Within DFT (PBEsol), the (110) facet of chalcopyrite copper indium diselenide (4.1 Å thick film) is found to have an average nearest-neighbor distance of 2.420 Å, a slab thickness d between the centres of the outermost atoms of 2.704 Å and a minimum interatomic distance of 2.315 Å.
Within SevenNet-0 (machine-learned potential), a neutral Sb vacancy (site 1 of 4) in a sheet of Bi2Sb4Te9 (30-atom cell, from the pure elements) is found to have a ΔEf of 0.91 eV.
The (010) facet of CsHClF [Ima2, no. 46] (6.9 Å thick film) was studied in DFT-LDA (remark: doubtful: it includes the strain energy of another functional's geometry), where its surface formation energy equals 0.20 J m⁻².
Within r2SCAN meta-GGA, the (100) surface of MgCoO2 [Pmn21] (8.2 Å film) (remark: not the ground state) is found to have an electron affinity χ of 3.10 eV.
The (11-20) facet of ordered ZnS0.5Se0.5 [P3m1, no. 156] (7.8 Å thick film) was studied in DFT (PBEsol), where its ionisation energy equals 6.02 eV.
Al2SnO5 [Cmcm, no. 63] was studied in DFT-LDA (remark: doubtful: it includes the strain energy of another functional's geometry), where its ΔHf equals -2.71 eV/atom.
A sheet of antimony telluride (Sb2Te3) [R-3m, no. 166] (N = 2 layers) was studied in PBE+D3(BJ), where its cleaving energy equals 0.48 J m⁻².
Within DFT (PBE), the (110) facet of rock-salt silver chloride (3.8 Å thick film) (remark: doubtful: it includes the strain energy of another functional's geometry) is found to have a surface formation energy of 0.18 J m⁻².
Sn2Si2GeC3 [Cm, no. 8] was studied in PET-MAD-S 1.6 (machine-learned potential), where its ΔHf equals 0.58 eV/atom.
Within r2SCAN meta-GGA, a neutral N vacancy (next to 4 Si) in SnSi5N8 [R-3m] (28-atom cell) is found to have a M_tot per cell of 0.999 μB and a largest local spin magnetic moment μ_spin of 0.222 μB.
A neutral indium-site vacancy in spinel zinc indate [Fd-3m, no. 227] (supercell size: 28 atoms) was studied in DFT-LDA (remark: doubtful), where its calculated largest gap near EF equals 1.070 eV.
Substitutional boron on the oxygen site (next to 1 Li and 2 Os) in LiOs2AgO6 [R32, no. 155] (1/24 substitution) was studied in DFT (PBEsol), where its energy of substitution equals 3.50 eV.
Within DFT-LDA, the (010) surface of Mg4SeTe3 [Cm] (11.3 Å film) is found to have an ionisation energy of 6.02 eV.
Ba4S3O [Pm-3m, no. 221] was studied in DFT (PBE), where its electron effective mass m* equals 0.45 m₀.
A neutral germanium-site vacancy (next to 2 Se and 1 Te) in Ge4SSe2Te [Pm, no. 6] (32-atom cell, μi = μi(pure element)) was studied in DFT-LDA, where its ΔEf equals 1.01 eV.
Hg substituting for Al (site 1 of 2) in ScInAl2S6 [R3] (1 in 8) was studied in r2SCAN meta-GGA, where its M_tot per cell equals 0.995 μB and its largest local spin magnetic moment μ_spin equals 0.114 μB.
ordered Mg0.5Zn0.5Cl2 [C2/m, no. 12] was studied in PBE+D3(BJ), where its average volume per atom equals 21.6 Å³/atom.
Substitutional niobium on the tantalum site in TaSnSe4 [P-3m1, no. 164] (25% Nb-doped) was studied in DFT-LDA (remark: doubtful), where its near-Fermi-level density of states (DOS, window half-width ≈ 0.4 eV) equals 0.568 states/eV per atom.
Within r2SCAN meta-GGA, TiNb2Co4Al5 [Pm] is found to have a near-Fermi-level density of states (DOS, window half-width ≈ 0.4 eV) of 0.704 states/eV per atom and an enthalpy of mixing ΔH_mix from the Pm end members Ti3Co4Al5 and Nb3Co4Al5 of -7.965 meV/atom.
A neutral arsenic-site vacancy (site 1 of 7) in In3Ga4As7 [Cm, no. 8] (supercell size: 42 atoms) was studied in DFT (PBE), where its mean outward displacement of first-shell atoms from the defect site equals -0.260 Å and its maximum host-atom displacement Δr_max equals 0.452 Å.
Within WC, the (11-20) facet of ordered Hf0.5Zr0.5N [P-6m2, no. 187] (4.8 Å thick film) is found to have a near-Fermi-level density of states (DOS, window half-width ≈ 0.2 eV) of 0.631 states/eV per atom.
A neutral Zn vacancy in Sc2ZnAl [Fm-3m] (32-atom cell) was studied in AM05, where its near-Fermi-level density of states (DOS, window half-width ≈ 0.4 eV) equals 0.691 states/eV per atom.
niobium phosphide (NbP) [P-6m2, no. 187] was studied in DFT (PBEsol), where its unit-cell parameter a equals 3.291 Å and its lattice constant c equals 3.320 Å.
Neutral antisite yttrium on the lead sublattice in YAuPb [F-43m, no. 216] (24-atom cell, μi = μi(pure element)) was studied in DFT (PBEsol), where its ΔEf equals 1.42 eV.